Calculated properties

## a-SiO2 with a surface OH coverage of 4.1 per nm², reaction O-H* + SnCl4 → O-SnCl3* + HCl, lateral cell area 1.45 nm², under 10 Pa of gas
transition-state theory on r²SCAN+rVV10 results
remark: not checked against measurements; one patch of a glass that a learned potential made; the slab has a lower form
Arrhenius activation energy for product desorption into the gas phase at 250 °C: 0.29 eV
log10 of the frequency factor for desorption of the gaseous product in s⁻¹ at 250 °C: 15.2
log10(k_des/s⁻¹) of the gaseous product at 250 °C: 12.5

## amorphous HfO2 with 6.7 OH per nm², reaction O-H* + SiMe(NMe2)3 → O-SiMe(NMe2)2* + HNMe2 (SiMe(NMe2)3 = tris(dimethylamino)(methyl)silane), 1.19 nm² cell, gas at 10 Pa
transition-state theory on optB88-vdW//r²SCAN+rVV10 results
remark: not checked against measurements; one patch of a glass that a learned potential made
Arrhenius activation energy for product desorption into the gas phase at 250 °C: 0.54 eV
log10(k_des/s⁻¹) of the gaseous product at 250 °C: 10.7

## amorphous Si3N4 film surface with NH2 and NH site densities of 4.3 and 4.3 nm⁻², respectively, reaction NH2* + PhCOOH → C7H5O2* + NH3 (PhCOOH = benzoic acid), lateral cell area 1.16 nm², under 10 Pa of gas
transition-state theory on ωB97M-V//r²SCAN+rVV10 results
remark: not checked against measurements; its edge-sharing tetrahedra may be unusually reactive; one patch of a glass that a learned potential made; the slab has a lower form
Arrhenius activation energy for product desorption into the gas phase at 250 °C: 0.20 eV
log10(k_des/s⁻¹) of the gaseous product at 250 °C: 13.0